DFT results

Ca4PAsO (I4mm) by HSE → calculated band gap 2.0 eV
ordered AlP0.5As0.5 (P2_1/m), constrained to the Ga2PAs lattice by sX-LDA → calculated band gap 0.6 eV
Cs2PbBrI3 (Immm), +0.8% biaxial strain in the (001) plane by HSE → calculated band gap 2.5 eV
NaBiSSe (R3m) by HSE → calculated band gap 2.0 eV
La3Tl3S3TeSe2 (Cm), strained +3.6% in shear between [100] and [010] by GGA-PBEsol → calculated band gap 1.5 eV
BaPbBO3Br (P3) by HSE → calculated band gap 5.2 eV
LiMn3S4F2 (P-3m1), uniaxial [11-20] strain of -2% by HSE → calculated band gap 0.0 eV
TaCo3 (Fmmm) by HSE → calculated band gap 0.0 eV
ordered Cd0.2Hg0.8Se0.2Te0.8 (R3m) by DFT-LDA → calculated band gap 0.0 eV
ordered MgMnSe0.5Te1.5 (P-4m2) by r²SCANh (remark: not the ground state) → calculated band gap 2.2 eV
AlBiO3 (C2/m), +1% biaxial strain in the (001) plane by r²SCAN+D4 → calculated band gap 3.0 eV
MoCo (P4/mmm) by HSE12s → calculated band gap 0.0 eV